DFT results

According to HISS, Si on Y's site in cubic Y2O3 in Ia-3 (on the Y site with 6 O neighbours at a mean 2.28 Å, net spin 0 μB at charge +1 and 1 μB at charge 0) (remark: one charge is never the lowest (negative U); such values missed their lab check) has an energy released on relaxing charge state +1 from the equilibrium geometry of charge state 0 to its own of 1.25 eV, a dimensionless Huang–Rhys coupling constant S for the defect relaxing in charge state +1 from its charge 0 geometry of 32, a ħΩ (charge +1, +1/0 configuration coordinate) of 34 meV, an energy released on relaxing charge state 0 from the equilibrium geometry of charge state +1 to its own of 1.02 eV, a dimensionless Huang–Rhys coupling constant S for the defect relaxing in charge state 0 from its charge +1 geometry of 26 and a ħΩ (charge 0, +1/0 configuration coordinate) of 34 meV.

According to r²SCAN+rVV10, a 3-atom Cu cluster on Si(100)-(2×1), with one OH and one H on each dimer, and every OH on the same side of the row (remark: this method missed its lab check; reactions weren't searched for, so a lower one may exist) has an energy of the configuration with broken surface bonds relative to the lowest-energy intact one of -0.60 eV.

At the r²SCAN on HSE06 geometries level, the complex formed by O-site F and Hf-site Zr in hafnium oxide in Pca2_1 (charge 0, spin 1/2, on the O site with 3 Hf at a mean 2.10 Å, about C1 symmetry, nucleus: O with 2 Hf at 2.01 to 2.09 Å and 1 Zr at 2.20 Å, 2.2 Å from the atom with the most spin) (remark: the electron may be partly the host's own) shows a ¹⁷O quadrupolar coupling constant CQ of 1.70 MHz and an atomic spin population (Voronoi partitioning) of 0.057 electrons.

According to HISS, Ti-site Mo in tetragonal strontium titanate (overall spin moment 1 μB when the defect charge is +1, 2 μB when it is 0) (remark: depends on the cell's size; may include a distortion of the host itself; such values missed their lab check) has an energy released on relaxing charge state +1 from the equilibrium geometry of charge state 0 to its own of 1.09 eV, a dimensionless Huang–Rhys coupling constant S for the defect relaxing in charge state +1 from its charge 0 geometry of 25, a ħΩ (charge +1, +1/0 configuration coordinate) of 36 meV, an energy released on relaxing charge state 0 from the equilibrium geometry of charge state +1 to its own of 1.07 eV, a dimensionless Huang–Rhys coupling constant S for the defect relaxing in charge state 0 from its charge +1 geometry of 24 and a ħΩ (charge 0, +1/0 configuration coordinate) of 36 meV.

According to r²SCAN+rVV10, molybdenum disulfide in P6_3/mmc (2H phase, sheared along [2-1-10] on (0001), remaining stresses zero) has a strain energy at 1.4% shear strain of 0.2 meV per atom, a strain energy at 3.5% shear strain of 1.0 meV per atom, a strain energy at 5.2% shear strain of 2.1 meV per atom, a strain energy at 6.1% shear strain of 2.7 meV per atom, a strain energy at 7% shear strain of 3.4 meV per atom and a strain energy at 7.9% shear strain of 4.0 meV per atom.

At the rev-vdW-DF2 level, the reaction Sc(Me-amd)Cp2(g) + 4 [Al(CH3)2Cl]2(g) → Al3Sc(s) + AlCp(g) + 4 Al(CH3)Cl2(g) + 19/2 C2H4(g) + 2 HCN(g) + 5 H2(g) (Me-amd: N,N'-dimethylacetamidinate) (remark: this method missed its lab check, putting depositions too far uphill) shows a ΔE_elec of reaction of 19.00 eV, a ΔG at 200 °C with each gas at 1 bar of 6.74 eV, a ΔG at 300 °C with each gas at 1 bar of 4.50 eV and a ΔG at 400 °C with each gas at 1 bar of 2.30 eV.

According to rev-vdW-DF2, CH3CH2CH2CH2(a) → CH3CH2CHCH2(a) + H(a) on the Ir(100) facet (remark: not checked against measurements) has a ΔE_rxn (species adsorbed separately) of -0.60 eV.

At the r²SCAN ΔSCF on r²SCAN+rVV10 geometries level, a surface O atom (bonded to 3 La, and to Al of the adsorbate; 0.3 Å below the adsorbate-free surface's top heavy atom) beside the adsorbed product of the step O-H* + AlMe3 → O-AlMe2* + CH4 on hydroxyl-terminated hexagonal La2O3(0001) with a surface OH density of 10.0 nm⁻² (areal coverage of 0.83 per square nanometer) (remark: its lab check passed, but had no case like this; one of several forms of this termination; the surface is metastable, as it has a lower form; the substrate's O line converged slowly; the product may have lower forms; a little less sure, as it converged slowly) shows an O 1s BE shift from the substrate signal of 0.49 eV and a final-state component of the O 1s CLS (referenced to the substrate line) of 0.63 eV.

At the r²SCAN on r²SCAN+rVV10 geometries level, a C atom (bonded to H and 2 C, and to W of the surface; C-C 1.48 to 1.49 Å, C-surface W 2.22 Å) of intact adsorbed Mo(C6H6)2 on pristine W(110) (areal coverage of 0.88 per square nanometer) (remark: partly dissociated, with a bond stretched by over 18%) shows a Bader charge on C in the ground state of -0.21 e, a C Bader charge (core-hole state, incl. hole charge) of -1.17 e and an adsorbate Bader electron gain in the core-hole state (overstates charge transfer) of 0.89.

At the RPBE on r²SCAN geometries level, In migration by the vacancy mechanism in TiSi2 in Cmcm (on Si's site, paired with a vacancy of Si, axes a < c < b) (remark: the same calculation in r2SCAN missed its lab check) shows an activation energy for diffusion with a frozen-in vacancy concentration of 0.57 eV.

At the rev-vdW-DF2 level, an ordered monolayer of the thiol C4H10S (R-SH → RS* + H*, R = butyl, H* on a surface anion) on clean (100) facet of MgO (surface density 3.25 molecules per nm², 2 in each cell) (remark: this kind of calculation missed its lab check; such tilts were far too large; protons moved, so the layer isn't quite the equation's product) shows an average chain tilt angle with respect to the surface normal of 69 degrees.

At the r²SCAN molecular dynamics level, a knocked-on oxygen atom in IGZO (layered, ordered Ga/Zn sites, lattice constants b < a < c, 2 Ga + 2 Zn neighbours, 182 atoms, T = 0 K, PKA direction [0.73 1 0.09], 38° from the nearest bond direction, impact parameter 0.5 Å on the O atom 3.2 Å along the path, single run with E_PKA = 15.7 eV) (remark: may be off, as a trajectory didn't conserve energy well; may depend on the k-points and the cell's size) shows an E_pot(t = 2.45 fs) − E_pot(perfect crystal) of 1.08 eV, an E_pot(t = 4.09 fs) − E_pot(perfect crystal) of 3.06 eV, an E_pot(t = 5.77 fs) − E_pot(perfect crystal) of 5.31 eV, an E_pot(t = 8.52 fs) − E_pot(perfect crystal) of 5.45 eV, an E_pot(t = 12.66 fs) − E_pot(perfect crystal) of 4.21 eV and an E_pot(t = 19.04 fs) − E_pot(perfect crystal) of 7.52 eV.

According to r²SCAN+rVV10, Si2H6 adsorbed on the clean In0.5Ga0.5As(110) surface (coverage 0.69 × 10¹⁴ cm⁻², molecular state) (remark: the alloy is an ordered stand-in) has an E_def,surf of 0.02 eV, a molecular deformation energy on adsorption of 0.06 eV, a ΔE_int of the deformed adsorbate and slab of -0.68 eV and a change in nonlocal dispersion energy on adsorption of -0.28 eV.

According to PBEsol on HSE06 geometries, Zr-site Nb in monoclinic zirconia in P2_1/c (charge -1, spin 1, about C1 symmetry, nucleus: O with 2 Zr at 2.01 to 2.09 Å and 1 Nb at 2.13 Å, 2.13 Å from the atom with the most spin) has a ¹⁷O A_iso of 3.59 MHz, an A_dip(¹⁷O) (A∥ = A_iso + 2A_dip) of 1.24 MHz, a ¹⁷O quadrupolar coupling constant CQ of -1.46 MHz and an atomic spin population (Voronoi partitioning) of 0.069 electrons.

According to PBEsol, the band of the Hf-O stretch of OH bonded to Hf (mixed with the antisymmetric Hf-O stretch of O bonded to two Hf; one mode per cell) at the reacting site after the step Hf-O-H* + HfCl4 → Hf-O-HfCl3* + HCl (earlier: HfCl4 binds at O-H and loses Cl as HCl, then H2O replaces the grafted group's Cl with OH, releasing HCl (three times)) on OH-terminated α-cristobalite SiO2(101) with 4.9 single Si-OH groups per nm² (1.6 nm² supercell) (remark: not checked against measurements; the product may have lower forms; less sure, as it couples to atoms that were held) has an IR intensity per cell with the field normal to the surface of 0.1 km/mol.

According to r²SCAN with half a core hole, an O atom (neighbours Ga at 1.77 Å (which has 4 O), Ga at 1.79 Å (4 O)) in amorphous indium gallium oxide with an atomic In:Ga ratio of 1:1 (quenched sample no. 8, free of defects, convolved with a 1 eV broadening function, energies calibrated on the observed peak of ZnO) (remark: not checked against measurements; a learned potential made the glass) has a maximum cross-section σ_max of the 1st of 2 O K-edge absorption peaks of 1.00 Mb and a X-ray absorption cross-section σ at the 2nd of 2 O K-edge peaks of 0.88 Mb.

According to LAK ΔSCF on r²SCAN geometries, amorphous indium zinc oxide with an atomic In:Zn ratio of 1:1 (defect-free, melt-quenched sample 7) (remark: such values missed their lab check; a learned potential made the glass) has a change in mean BE(O 1s) − mean BE(In 3d) vs. crystalline In2O3 of -0.11 eV and a change in mean BE(O 1s) − mean BE(Zn 2p) vs. crystalline ZnO of -0.47 eV.

According to r2SCAN, a Ga atom (neighbours O at 1.85, 1.96, 2.03 and 2.04 Å; H at 1.75 Å; nearest metal Ga at 2.94 Å; 1.75 Å from the defect) at an O vacancy holding two H (charge +2; as one H on metal and a hydroxyl; the missing O was bonded to 1 In and 2 Ga; nearest metals Ga at 1.9 Å, In at 2.2 Å, Ga at 2.5 Å, Ga at 2.8 Å and Ga at 3.6 Å) in amorphous indium gallium oxide with an atomic In:Ga ratio of 1:2 (remark: such values missed their lab check; a learned potential made the glass) has a NQCC C_Q for Ga-71 of 21.4 MHz and a ηQ of 0.73.

At the DD-RSH-CAM level, K on Al's site in CuAu-ordered GaAlAs2 in P-4m2 (an ordered alloy) shows a most positive stable charge state of 1 e and a lower end of the stable charge-state range of -2 e.

According to harmonic transition-state theory on optB88-vdW//rev-vdW-DF2, the reaction RuCl2(CO)3* → RuCl2(CO)2* + CO* on Al-terminated RuAl(100) precovered with 1.9 CH3CH(CH2)CH3 per nm² (1.07 nm² cell) (remark: the same calculation in rev-vdW-DF2 missed its lab check on clean surfaces' barriers; it may split as it lands; may be too fast, as any rise to the separated fragments isn't counted) has a base-10 logarithm of the forward reaction rate constant in s⁻¹ at 200 °C of 1.9, a base-10 logarithm of the forward reaction rate constant in s⁻¹ at 300 °C of 3.5 and a base-10 logarithm of the forward reaction rate constant in s⁻¹ at 400 °C of 4.7.

At the optB86b-vdW on r²SCAN geometries level, Ir impurity in ditantalum nitride in P-31m (chemical-potential range limited by precipitation of the pure elements or by vacancies forming spontaneously, without other compounds as competing phases) (remark: the same calculation in r2SCAN missed its lab check) shows an equilibrium Ea for Ta-vacancy-assisted diffusion from the ground-state site, Ta-rich of 5.39 eV and a N-rich equilibrium activation enthalpy of diffusion via V_Ta, with its most stable site as the zero of energy of 3.84 eV.

At the optB88-vdW//rev-vdW-DF2 level, the reaction Ru(CH2CHCH2)2(cod)* → Ru(CH2CHCH2)(cod)* + CH2CHCH2* on Ru(0001) precovered with 7.5 NH per nm² (1.59 nm² cell, cod: 1,5-cyclooctadiene) (remark: the same calculation in rev-vdW-DF2 missed its lab check on clean surfaces' barriers; the layer has a lower arrangement that the search missed) shows a forward activation barrier from the adsorbed reactant of 1.32 eV and an Ea,app (from the gas-phase reactant) of 0.26 eV.

At the LAK ΔSCF on r²SCAN geometries level, an O atom (neighbours In at 2.07 Å (which has 5 O), In at 2.10 Å (6 O), In at 2.10 Å (5 O)) in In-Ga-Zn oxide (amorphous, 3:1:1 metal atomic ratio) (defect-free, melt-quenched sample 5) (remark: not checked against measurements; a learned potential made the glass) shows a core-electron binding energy shift ΔCEBE of O 1s from the O mean in the defect-free film of -0.62 eV.

According to B3LYP-D4/C-PCM with no outer waters, [Fe(C6H12NO4)(H2O)2]²⁺ dissolved in water (distorted octahedral, sextet, ligand bound by 2 alcohol OH, 1 amine N and 1 carboxyl O, protonated at coordinated alcohol O ×2; ligand, in any protonation state: bicinate) has a Fe-O(carboxy) bond length of 1.930 Å, a Fe–OH (ligand alcohol) bond distance of 2.072 Å, an iron–amine nitrogen bond length of 2.204 Å, a shortest bond distance between iron and an aqua ligand of 2.040 Å and a maximum Fe–O distance to coordinated water of 2.069 Å.

According to rev-vdW-DF2, OH substituting for Te in freestanding monolayer 2H-WTe2 (remark: the same atoms are lower as another defect; not checked against measurements) has a formation energy when neutral (from O2 gas, H2 gas and solid Te) of -1.42 eV.

At the r²SCAN on HSE06 geometries level, Al on Si's site next to F on O's site in HfSiO4 in I41/amd (charge +1, spin 1/2, about C1 symmetry, nucleus: O with 1 Al at 1.79 Å and 2 Hf at 2.20 to 2.36 Å, with the most spin) (remark: in a test radical the isotropic part was over 25% off the all-electron value) shows a ¹⁷O A_iso of -73.8 MHz and an A_dip(¹⁷O) (A∥ = A_iso + 2A_dip) of -94.3 MHz.

According to r²SCAN+rVV10, the etch step (*Ge)(*Si)(*SiH)GeH + Cl2(g) → (*Ge)(*SiH)GeHCl + *SiCl (Cl2 breaking the Ge-Si back bond) on Si0.5Ge0.5(100)-(2×1), with one H on each dimer atom (at the Ge that starts bonded to H at 1.54, Si at 2.40, Si at 2.46 and Ge at 2.44 Å, whose 2.40 Å bond breaks, 1.22 nm² cell) (remark: one random arrangement of the alloy) has a zero-point term in the energy of reaction, referenced to the separated reactants of 0.03 eV.

At the rev-vdW-DF2 level, CH3 on Rh(211) in the presence of preadsorbed Cp (1.7 × 10¹⁴ cm⁻²) (1.78 nm² surface supercell) (remark: this method missed its lab check on clean surfaces; the search may have missed a lower arrangement of the layer; the clean surface's cell may differ in width) shows an adsorption energy penalty vs. the clean surface (positive = weaker binding) of 0.04 eV.

At the PBEsol level, α-In2Se3-type monolayer Al2SSe2 (S-Al-Se-Al-Se, bottom to top) (reversed polarity (4-fold metal at top), cell clamped to the polar one (4-fold metal at bottom)) (remark: not checked against measurements) shows a vacuum-aligned VBM (upper-side vacuum) of -4.787 eV and a conduction band minimum relative to the top vacuum level of -3.051 eV.

At the HSE06 level, P replacing one Si atom near the interface of the HfSiO4/Si(001) stack after H addition (3.2 Å inside the Si from interface 1, where its top (001) surface meets HfSiO4) (remark: one site in one model) shows a spin-only total magnetic moment of the supercell, charge state 0 of 0.00 μ_B.

At the HSE06-D3(BJ)//r²SCAN+rVV10 with a ωB97M-V cluster correction level, the etch step (*Ge)2(*GeH)Ge(NH2) + HF(g) → (*Ge)2GeF(NH2) + *GeH2 (HF breaking the Ge-Ge dimer bond) on Ge(100)-2×1 with the dangling bond of every dimer atom saturated by one H (1.28 nm² supercell) (remark: not checked against measurements) shows an initial-state adsorption energy Ead (negative for binding) of -0.68 eV and a reaction energy from separated reactants to product of -0.65 eV.

At the LDA on rescaled PBEsol geometries level, the loosely packed step along the [11-2] direction on the (111) facet of nickel in Fm-3m (1 ML high, unreconstructed) (remark: the same calculation in r2SCAN+rVV10 missed its lab check) shows a step line energy normalized to that of the B step (close-packed, triangular microfacet) of 1.18 and an isolated-ledge energy per unit length extrapolated from vicinal surfaces with 4.9–12.2 Å wide terraces of 214.0 meV/Å.